## a-InZnO (In:Zn = 1:3), In atom (bonded to 5 O and 1 H; to 6 O without the defect; 1.99 Å from the defect) at an O vacancy holding two H (charge 0; as two H on metals; the missing O was bonded to 1 In and 3 Zn; nearest metals Zn at 1.9 Å, Zn at 2.1 Å, Zn at 2.2 Å, In at 2.3 Å and Zn at 3.0 Å)
HSE06 on r2SCAN geometries results
remark: such values missed their lab check, which had only other elements; a learned potential made the glass
quadrupole coupling C_Q of ¹¹⁵In: -160 MHz

## an interstitial O2 molecule in amorphous In-Zn oxide (In:Zn = 1:5), at a site beside a void where it rests at charge 0 as a triplet O2 molecule, with O bonded to In at 2.62 Å, and O bonded to Zn at 2.44 Å
DD-PBE0 results
remark: a learned potential made the glass; not checked against measurements, and a related check on crystals missed; one site in one model; includes a lasting rearrangement of the glass
transition level below conduction band (0/-2): 1.35 eV
transition level below conduction band (0/-1): 1.86 eV
transition level below conduction band (-1/-2): 0.84 eV

## hydrogenated amorphous silicon nitride (a-SiN:H, 20 at.% H, Si44N62H26 supercell), one HF molecule
r2SCAN+rVV10 results
remark: not checked against measurements; the glass is a bond-switching model; for the intact gas, which may also react with the glass
solution energy at the lowest site (from the free gas, negative if bound, median over 5 cells): -0.79 eV
solution energy at the lowest site with zero-point energy (from the free gas, negative if bound, median over 5 cells): -0.73 eV

## aqueous cleavage of the Si-O bond of Si(CH3)(OH)2-OSiH3 (a cluster model of a low-k organosilicate) by water (helped by H2PO4⁻), with 3 extra explicit water molecules and 1 M etchant, via an associative route
ωB97M-V/SMD//B3LYP-D4 results
remark: this method missed its lab check
Gibbs energy of the reactant complex relative to the separated reactants (25 °C): 15.9 kJ/mol
Gibbs energy of the intermediate relative to the separated reactants (adduct, 25 °C): 81.7 kJ/mol
Gibbs energy of the product complex relative to the separated reactants (25 °C): 25.2 kJ/mol